Pt2Fe3Si2 in C2/m | AM05 | net magnetic moment μ 0.94 Bohr magnetons per atom
Mg6ZnGa in Amm2, neutral Zn vacancy (V(Zn)), 32-atom cell, chemical potentials of the pure elements | DFT (LDA) (remark: doubtful: it includes the strain energy of another functional's geometry) | defect formation enthalpy ΔHf 0.68 eV